{"compound": "4H-CSi", "system": "Ru_C, 4H, C(k) site, neutral charge state, defect concentration 1×10²⁰ cm⁻³, directionally averaged", "method": "PBEsol (partly with r²SCAN force constants) + T-matrix and Boltzmann transport", "remark": "the same calculation in r2SCAN missed its lab check; from a small supercell, whose images affect the defect strongly", "phonon thermal conductivity at 300 K with mean free paths limited to 20 nm by boundary scattering [W/m-K]": 23.9, "phonon thermal conductivity at 300 K with mean free paths limited to 100 nm by boundary scattering [W/m-K]": 51.2, "phonon thermal conductivity at 300 K with mean free paths limited to 1000 nm by boundary scattering [W/m-K]": 88.2}